Simulation summary

Within LAK on r2SCAN geometries, an In atom (bonded to 5 O; 3.67 Å from the defect) at interstitial H (charge -1; as a hydroxyl; nearest metals In at 2.4 Å, In at 2.5 Å, Ga at 2.9 Å, Ga at 2.9 Å and In at 3.1 Å) in amorphous In-Ga-Zn-O (In:Ga:Zn = 4:2:3) (remark: such values missed their lab check, which had only other elements; a learned potential made the glass; it may ionize in a larger cell; metals trap two of the electrons, and in HSE06 such forms are almost never as stable as charge +1; includes a lasting rearrangement of the glass) is found to have a C_Q(¹¹⁵In) of 114 MHz.
Within r²SCAN, an In atom (bonded to 5 O at 2.05 to 2.21 Å) in amorphous InGaZnO4 (defect-free, quenched sample 4) (remark: such values missed their lab check, which had only other elements; a learned potential made the glass) is found to have a C_Q(¹¹⁵In) of 228 MHz and an EFG asymmetry parameter η of 0.45.
An In atom (bonded to 5 O; to 6 O without the defect; 2.62 Å from the defect) at an O vacancy holding one H (charge +1; as H on metal; the missing O was bonded to 3 In and 1 Zn; nearest metals Zn at 1.9 Å, In at 2.2 Å, In at 2.4 Å, In at 2.6 Å and In at 3.5 Å) in amorphous In-Ga-Zn-O (In:Ga:Zn = 2:1:1) was studied in LAK on r2SCAN geometries (remark: such values missed their lab check, which had only other elements; a learned potential made the glass), where its C_Q(¹¹⁵In) equals 260 MHz.
An In atom (bonded to 5 O; 2.70 Å from the defect) at an O vacancy holding two H (charge +2; as one H on metal and a hydroxyl; the missing O was bonded to 4 In; nearest metals In at 2.1 Å, In at 2.5 Å, In at 2.8 Å, In at 2.9 Å and In at 3.5 Å) in In₂O₃ (amorphous) was studied in LAK on r2SCAN geometries (remark: such values missed their lab check, which had only other elements; a learned potential made the glass), where its C_Q(¹¹⁵In) equals -234 MHz.